{"formula": "MnP-type PdGe", "xc": "PBEsol", "electronic density of states near the Fermi level (within about 0.4 eV) [states/eV per atom]": 0.269}
{"formula": "MnCrRhCo", "sg": "P4/nmm", "case": "1 + 1 superlattice", "xc": "rSCAN", "electronic density of states near the Fermi level (within about 0.4 eV) [states/eV per atom]": 0.748, "near-E_F spin polarization [%]": 65.29, "largest atomic spin magnetic moment [μ_B]": 3.614}
{"formula": "CoNiCu2", "sg": "P2/c", "case": "2 + 2 superlattice", "xc": "PBE", "total magnetic moment per atom [μB/atom]": 0.52}
{"formula": "YInCl₂", "case": "2D sheet, parallel-stacked bilayer, Cl on top of Cl", "xc": "LDA", "remark": "doubtful", "E_vac − E_F [eV]": 4.82}